When tricarbonyl(trimethylenemethane)ruthenium adsorbed on a full inhibitor layer of aniline (bound by aniline → C6H6N* + H*; 1.4 per nm²) on dehydrated surface of amorphous SiO2 bearing strained, exposed Si centers and 1.4 free OH groups per square nanometer (1.45 nm² surface unit cell) is calculated with transition-state theory on optB88-vdW//r2SCAN+rVV10 (remark: not checked against measurements; one patch of a glass that a learned potential made; the slab has a lower form; with estimated vibrations), the Arrhenius activation energy of molecular desorption at 250 °C is 0.75 eV, the log10 of the rate constant for non-dissociative desorption in s⁻¹ at 150 °C is 8.6, the log10 of the rate constant for non-dissociative desorption in s⁻¹ at 250 °C is 10.4 and the log10 of the rate constant for non-dissociative desorption in s⁻¹ at 350 °C is 11.5.
We ran transition-state theory on r2SCAN+rVV10 on bis(ethylbenzene)molybdenum adsorbed on a full inhibitor layer of pyridine (bound by pyridine → C5H4N* + ½ H2; 4.7 per nm²), less one molecule per cell, on bare W(110) (1.48 nm² cell) (remark: not checked against measurements; a structure isn't fully relaxed; with estimated vibrations) and found that its Arrhenius activation energy of molecular desorption at 250 °C is 1.27 eV, its log10(A_des / s⁻¹) for molecular desorption at 250 °C is 18.4, its log10 of the rate constant for non-dissociative desorption in s⁻¹ at 150 °C is 3.3, its log10 of the rate constant for non-dissociative desorption in s⁻¹ at 250 °C is 6.2 and its log10 of the rate constant for non-dissociative desorption in s⁻¹ at 350 °C is 8.2.
We ran transition-state theory on r2SCAN+rVV10 on tris(acetylacetonato)ruthenium adsorbed on a full inhibitor layer of acetic acid (bound by AcOH + NH2* → C2H3O2* + NH3; 4.3 per nm²), less one molecule per cell, on amorphous Si3N4 with 4.3 NH2 and 4.3 NH per nm² (1.16 nm² cell) (remark: not checked against measurements; one patch of a glass that a learned potential made; the slab has a lower form; with estimated vibrations) and found that its Arrhenius activation energy of molecular desorption at 250 °C is 1.06 eV, its log10(A_des / s⁻¹) for molecular desorption at 250 °C is 19.3, its log10 of the rate constant for non-dissociative desorption in s⁻¹ at 150 °C is 6.6, its log10 of the rate constant for non-dissociative desorption in s⁻¹ at 250 °C is 9.0 and its log10 of the rate constant for non-dissociative desorption in s⁻¹ at 350 °C is 10.6.
When tetrakis(dimethylamido)hafnium adsorbed on a full inhibitor layer of chlorotrimethylsilane (bound by SiMe3Cl + H* → SiC3H9* + HCl; 2.5 per nm²), less one molecule per cell, on a-HfO2 (6.7 OH/nm²) (1.19 nm² surface unit cell) is calculated with transition-state theory on r2SCAN+rVV10 (remark: not checked against measurements; one patch of a glass that a learned potential made; with estimated vibrations), the Arrhenius activation energy of molecular desorption at 250 °C is 0.96 eV, the log10(A_des / s⁻¹) for molecular desorption at 250 °C is 19.1, the log10 of the rate constant for non-dissociative desorption in s⁻¹ at 150 °C is 7.7, the log10 of the rate constant for non-dissociative desorption in s⁻¹ at 250 °C is 9.9 and the log10 of the rate constant for non-dissociative desorption in s⁻¹ at 350 °C is 11.4.